{"formula": "Mo₂WTa(110) slab", "sg": "Fm3̄m, no. 225", "case": "6.8 Å film", "xc": "PBE", "surface energy [J/m²]": 3.03}
{"formula": "zinc blende AlP(110) slab", "sg": "F4̄3m, no. 216", "case": "9.7 Å film", "xc": "PBEsol", "surface energy [J/m²]": 0.99}
{"formula": "HfTi₂CN₂(110) slab", "sg": "I4/mmm, no. 139", "case": "8.8 Å film", "xc": "PBEsol", "surface energy [J/m²]": 1.41}
{"formula": "AlBN₂(010) slab", "sg": "Pmc2₁, no. 26", "case": "10.1 Å film", "xc": "vdW-DF", "remark": "doubtful: it includes the strain energy of another functional's geometry", "surface energy [J/m²]": 2.96}
{"formula": "In3P2Sb", "sg": "I-4m2", "case": "(100) surface, 4.3 Å film", "xc": "PBEsol", "surface energy [J/m²]": 0.48}
{"formula": "NbGeSb(100) slab", "sg": "P4/nmm, no. 129", "case": "7.4 Å film", "xc": "PET-OMat-S (machine-learned potential)", "surface energy [J/m²]": 1.40}
{"formula": "Ta2WN3", "sg": "P-62m", "case": "(10-10) surface, 8.9 Å film", "xc": "PBE", "remark": "doubtful: it includes the strain energy of another functional's geometry", "surface energy [J/m²]": 2.47}
{"formula": "SiO₂(110) slab", "sg": "I4̄, no. 82", "case": "12.3 Å film", "lab value": "SiO2 (phase not stated): mean surface energy = 0.307 J/m² (silica)", "xc": "PET-OMat-S+D3(BJ) (machine-learned potential)", "surface energy [J/m²]": 1.70}
{"formula": "Cu₂SrGe₂(100) slab", "sg": "I4/mmm, no. 139", "case": "6.3 Å film", "xc": "MACE-MPA-0 (machine-learned potential)", "surface energy [J/m²]": 0.88}
{"formula": "ordered AlP₀.₂₅As₀.₅Sb₀.₂₅(112̄0) slab", "sg": "R3m, no. 160", "case": "8.1 Å film", "xc": "MACE-MPA-0 (machine-learned potential)", "surface energy [J/m²]": 0.58}
{"formula": "Ga₆TaY(100) slab", "sg": "I4mm, no. 107", "case": "10.0 Å film", "xc": "PBE", "surface energy [J/m²]": 1.01}
{"formula": "orthorhombic Mo₂C(010) slab", "case": "6.1 Å film", "xc": "PET-MAD-S 1.6 (machine-learned potential)", "surface energy [J/m²]": 3.07}
{"formula": "WNbO₄(010) slab", "sg": "Cmmm, no. 65", "case": "10.5 Å film", "xc": "PBEsol", "surface energy [J/m²]": 1.34}
{"formula": "Ta", "sg": "Im-3m", "case": "(001) surface, 8.2 Å film", "lab value": "Ta (bcc, Im-3m): mean surface energy = 2.8 J/m²", "xc": "PBEsol", "surface energy [J/m²]": 2.78}
{"formula": "In₃NPAs(112̄0) slab", "sg": "P3m1, no. 156", "case": "4.0 Å film", "xc": "r2SCAN+rVV10", "remark": "doubtful: it includes the strain energy of another functional's geometry", "surface energy [J/m²]": 0.52}
{"formula": "hexagonal close-packed Lu(0001) slab", "case": "13.7 Å film", "xc": "MS2", "remark": "doubtful: it includes the strain energy of another functional's geometry", "surface energy [J/m²]": 1.32}